Simulation summary

* orthorhombic Y$_{2}$PdAuAl$_{4}$ intermetallic [Amm2, No. 38]: r2SCAN+rVV10 average DOS within approximately ±0.2 eV of the Fermi level 0.237 states/eV per atom
* tetragonal titanium nitride Ti$_{4}$N$_{5}$ [I4/m, No. 87]: BEEF-vdW average DOS within approximately ±0.2 eV of the Fermi level 0.246 states/eV per atom
* trigonal Fe$_{2}$Co$_{2}$PtNi intermetallic [P$\bar{3}$m1, No. 164], (11$\bar{2}$0) surface plane, d$_{slab}$ = 8.1 Å: r2SCAN average DOS within approximately ±0.2 eV of the Fermi level 0.557 states/eV per atom, spin polarization P close to the Fermi level -55.78 %, maximum site-projected spin moment 3.243 μ_B
* V2MoRu3 [P4/mmm], (110) surface, 8.2 Å film: HISS average DOS within approximately ±0.2 eV of the Fermi level 0.510 states/eV per atom
* AuSn2Bi [R3m], (11-20) surface, 4.3 Å film: PBEsol (remark: doubtful) average DOS within approximately ±0.2 eV of the Fermi level 0.544 states/eV per atom
* tetragonal Au$_{4}$Ag$_{3}$Al intermetallic [P4/mmm, No. 123], (110) surface plane, d$_{slab}$ = 4.2 Å: PBEsol (remark: doubtful) average DOS within approximately ±0.2 eV of the Fermi level 0.385 states/eV per atom
* Pd$_{4}$Au$_{3}$ intermetallic, (001)-oriented slab, ~10 Å thick ({110} of the parent cubic lattice): HSE06 average DOS within approximately ±0.2 eV of the Fermi level 0.451 states/eV per atom
* rhombohedral Mg$_{4}$NiCu$_{2}$ intermetallic [R$\bar{3}$m, No. 166]: PBEsol average DOS within approximately ±0.2 eV of the Fermi level 0.415 states/eV per atom, G$_{VRH}$ 27.32 GPa, Hill-averaged Young's modulus 72.03 GPa, elastic stiffness constant C$_{11}$ 106.1 GPa, elastic stiffness constant C$_{12}$ 59.37 GPa, elastic stiffness constant C$_{13}$ 41.90 GPa
* orthorhombic CrCo$_{2}$ intermetallic [Cmcm, No. 63], (001) surface plane, d$_{slab}$ = 9.8 Å: PBEsol (remark: doubtful) average DOS within approximately ±0.2 eV of the Fermi level 1.271 states/eV per atom, spin polarization P close to the Fermi level -18.47 %, maximum site-projected spin moment 1.018 μ_B
* hexagonal NbIr$_{3}$ intermetallic [P6$_{3}$/mmc, No. 194], (10$\bar{1}$0) surface plane, d$_{slab}$ = 9.6 Å: HSE06 average DOS within approximately ±0.2 eV of the Fermi level 0.589 states/eV per atom
* orthorhombic Pd$_{3}$CuZn intermetallic [Cmcm, No. 63], (010) surface plane, d$_{slab}$ = 8.3 Å: r2SCAN+SOC average DOS within approximately ±0.2 eV of the Fermi level 0.443 states/eV per atom
* Mo2Co3Si4 [Imm2], (100) surface, 7.7 Å film: optPBE-vdW average DOS within approximately ±0.2 eV of the Fermi level 0.428 states/eV per atom
* tetragonal palladium telluride Pd$_{2}$Te [I4/mmm, No. 139], (001) surface plane, d$_{slab}$ = 8.2 Å: PBEsol average DOS within approximately ±0.2 eV of the Fermi level 0.548 states/eV per atom
* HfTaSSe3 [Pm], sheet, 1 layer: r2SCAN+D3(BJ) average DOS within approximately ±0.2 eV of the Fermi level 0.347 states/eV per atom
* trigonal lanthanum palladium boride La$_{2}$Pd$_{6}$B [P$\bar{3}$m1, No. 164], (0001) surface plane, d$_{slab}$ = 10.6 Å: GAM average DOS within approximately ±0.2 eV of the Fermi level 0.343 states/eV per atom
* tetragonal hafnium zirconium titanium arsenide HfZrTi$_{2}$As$_{2}$ [I4mm, No. 107], (100) surface plane, d$_{slab}$ = 7.5 Å: r2SCAN average DOS within approximately ±0.2 eV of the Fermi level 0.970 states/eV per atom
* tetragonal Ta$_{2}$AuAl intermetallic [P4mm, No. 99]: r2SCAN average DOS within approximately ±0.2 eV of the Fermi level 0.494 states/eV per atom, Fermi-surface average of v$_{F}$ 4.100 10⁵ m/s
* tetragonal Sc$_{3}$Pd$_{2}$ intermetallic [P4/mmm, No. 123], (110) surface plane, d$_{slab}$ = 6.9 Å: HSE06 average DOS within approximately ±0.2 eV of the Fermi level 0.706 states/eV per atom
* orthorhombic Ti$_{5}$NbAl$_{6}$ intermetallic [Immm, No. 71], (001) surface plane, d$_{slab}$ = 5.9 Å: rev-vdW-DF2 average DOS within approximately ±0.2 eV of the Fermi level 1.042 states/eV per atom
* Hf2ZrCN2 [Immm], (010) surface, 11.4 Å film: optB88-vdW average DOS within approximately ±0.2 eV of the Fermi level 0.288 states/eV per atom
* monoclinic copper nickel tin antimonide CuNi$_{3}$Sn$_{2}$Sb [Cm, No. 8], (010) surface plane, d$_{slab}$ = 6.0 Å: PBEsol average DOS within approximately ±0.2 eV of the Fermi level 0.647 states/eV per atom
* hexagonal hafnium telluride HfTe [P$\bar{6}$m2, No. 187], (11$\bar{2}$0) surface plane, d$_{slab}$ = 5.5 Å: HSEsol average DOS within approximately ±0.2 eV of the Fermi level 0.532 states/eV per atom
* tetragonal CaHf$_{4}$Zn$_{5}$ intermetallic [P4/mmm, No. 123], (101) surface plane, d$_{slab}$ = 13.0 Å: HSE06 average DOS within approximately ±0.2 eV of the Fermi level 0.457 states/eV per atom
* YCo2AlC [Cmcm], (100) surface, 3.8 Å film: PBEsol (remark: doubtful) average DOS within approximately ±0.2 eV of the Fermi level 0.866 states/eV per atom
* monoclinic In$_{3}$Ga$_{2}$Sn$_{2}$ intermetallic [C2/m, No. 12]: r2SCAN (remark: doubtful) average DOS within approximately ±0.2 eV of the Fermi level 0.408 states/eV per atom
* rhombohedral InTeS$_{2}$ [R$\bar{3}$m, No. 166], (10$\bar{1}$0) surface plane, d$_{slab}$ = 4.4 Å: PBEsol (remark: doubtful) average DOS within approximately ±0.2 eV of the Fermi level 0.411 states/eV per atom
* AsTe$_{2}$, (0001)-oriented slab, thickness ≈ 11 Å, S substituted for the outermost Te: PBEsol (remark: doubtful) average DOS within approximately ±0.2 eV of the Fermi level 0.425 states/eV per atom
* B19 VPt [Pmma, No. 51], (001) surface plane, d$_{slab}$ = 4.7 Å: rev-vdW-DF2 average DOS within approximately ±0.2 eV of the Fermi level 1.376 states/eV per atom
* rhombohedral RuNi$_{2}$Cu intermetallic [R3m, No. 160], (11$\bar{2}$0) surface plane, d$_{slab}$ = 6.4 Å: HSE06 average DOS within approximately ±0.2 eV of the Fermi level 0.265 states/eV per atom, spin polarization P close to the Fermi level -16.62 %, maximum site-projected spin moment 1.228 μ_B
* Pt3Cu [P4/mmm], (110) surface, 7.7 Å film: r2SCAN average DOS within approximately ±0.2 eV of the Fermi level 1.148 states/eV per atom
* YRuO4 [P21/c], (001) surface, 10.8 Å film: SCAN+rVV10 average DOS within approximately ±0.2 eV of the Fermi level 0.400 states/eV per atom
* tetragonal SmRh$_{2}$B$_{2}$C [I4/mmm, No. 139], (100) surface plane, d$_{slab}$ = 3.8 Å: PBEsol+U average DOS within approximately ±0.2 eV of the Fermi level 0.649 states/eV per atom, spin polarization P close to the Fermi level 7.41 %, maximum site-projected spin moment 5.655 μ_B